TiVPb2S8 (P-3m1) was studied in HSE06+D3(BJ) (remark: doubtful), where its computed E_g equals 0.28 eV.
BaAlGeH (P3m1, #156) was studied in HSE06@PBE, where its computed minimum direct band gap equals 1.621 eV.